DFT results

When BaCu5AuP2 (P4/mmm) is calculated with r2SCAN, the Fermi-level density of states g(EF) in the presence of SOC is 0.23 per eV per atom.
We ran r2SCAN on YScPtAu (P4mm) and found that its Fermi-level density of states g(EF) in the presence of SOC is 0.59 per eV per atom.
When NbNi4Pt (F-43m) is calculated with r2SCAN, the Fermi-level density of states g(EF) in the presence of SOC is 0.58 per eV per atom and the atomisation energy per atom including spin-orbit effects is 5.32 eV/atom.
We ran r2SCAN on Sr2AgSn (P4/mmm) and found that its Fermi-level density of states g(EF) in the presence of SOC is 0.40 per eV per atom.
When K₂TlCuF₆ (#225) is calculated with r2SCAN, the Fermi-level density of states g(EF) in the presence of SOC is 0.04 per eV per atom.
When La3Cu2Sn3 (Cmcm) is calculated with r2SCAN, the Fermi-level density of states g(EF) in the presence of SOC is 0.48 per eV per atom.
We ran r2SCAN+rVV10 on Cs₂AgU₃S₈ (#8) and found that its Fermi-level density of states g(EF) in the presence of SOC is 0.15 per eV per atom.
When URhIn₅ (#123) is calculated with r2SCAN, the Fermi-level density of states g(EF) in the presence of SOC is 0.37 per eV per atom.
When YAuGe (#189) is calculated with r2SCAN, the Fermi-level density of states g(EF) in the presence of SOC is 0.12 per eV per atom.
When CrMnIr6 (P-6m2) is calculated with r2SCAN, the Fermi-level density of states g(EF) in the presence of SOC is 0.74 per eV per atom and the atomisation energy per atom including spin-orbit effects is 5.84 eV/atom.
When Sc₄TaRu₅ (#123) is calculated with r2SCAN, the Fermi-level density of states g(EF) in the presence of SOC is 0.50 per eV per atom and the atomisation energy per atom including spin-orbit effects is 6.03 eV/atom.
When Ag₂SnTe₃ (#43) is calculated with r2SCAN+rVV10, the Fermi-level density of states g(EF) in the presence of SOC is 0.001 per eV per atom.
When V₄PtGa (#36) is calculated with r2SCAN, the Fermi-level density of states g(EF) in the presence of SOC is 0.65 per eV per atom.
When ZrTaSn (#139) is calculated with r2SCAN, the Fermi-level density of states g(EF) in the presence of SOC is 0.46 per eV per atom.
We ran r2SCAN on Nb₈PdGe₂Sb₄ (#121) and found that its Fermi-level density of states g(EF) in the presence of SOC is 0.52 per eV per atom.
When Ni₅SiSb (#123) is calculated with r2SCAN, the Fermi-level density of states g(EF) in the presence of SOC is 0.46 per eV per atom.
We ran r2SCAN on HfAuAl (#187) and found that its Fermi-level density of states g(EF) in the presence of SOC is 0.43 per eV per atom.
When AgV₄Te₈ (#216) is calculated with r2SCAN+rVV10, the Fermi-level density of states g(EF) in the presence of SOC is 0.26 per eV per atom.
We ran r2SCAN on Ba₃Lu₂OsO₉ (#164) and found that its Fermi-level density of states g(EF) in the presence of SOC is 0.26 per eV per atom.
When Nb₆Rh₅Ir (#71) is calculated with r2SCAN, the Fermi-level density of states g(EF) in the presence of SOC is 0.79 per eV per atom and the atomisation energy per atom including spin-orbit effects is 6.38 eV/atom.
We ran r2SCAN on CaUP₂ (#166) and found that its Fermi-level density of states g(EF) in the presence of SOC is 0.66 per eV per atom.
We ran r2SCAN on HfZrO (#14) and found that its Fermi-level density of states g(EF) in the presence of SOC is 0.30 per eV per atom and its atomisation energy per atom including spin-orbit effects is 6.74 eV/atom.
We ran r2SCAN on Ta₄MnGe (#124) and found that its Fermi-level density of states g(EF) in the presence of SOC is 0.66 per eV per atom.
When FeCo₃Ir₄ (#139) is calculated with r2SCAN, the Fermi-level density of states g(EF) in the presence of SOC is 1.00 per eV per atom and the atomisation energy per atom including spin-orbit effects is 5.50 eV/atom.